Calculated properties

[DFT (LDA)] Sr2CuAgZn (Cm) (remark: doubtful: it includes the strain energy of another functional's geometry): energy of mixing from Sr2Cu2Zn and Sr2Ag2Zn in the Immm structure = 7.058 meV/atom